Calculated properties

With LAK on r2SCAN geometries, we obtain for ZnO:H (P63mc, [H] = 2.6×10²¹ cm⁻³, 6.25% of O sites) (neutral dopant in a 3m configuration, repeated periodically, cell clamped at the dopant-free r2SCAN lattice, SO coupling ignored) (remark: not checked against measurements; another form is close in energy, and other methods may prefer it) a number of free electrons per dopant atom of 1. Calculations on an O vacancy holding one H in amorphous In-Ga-Zn oxide (In:Ga:Zn = 3:2:1) (23 sampled sites that can trap electrons, Fermi level at the conduction band minimum) with HISS (remark: a learned potential made the glass; not checked against measurements) yield a site fraction with stable q = +1 of 100 %.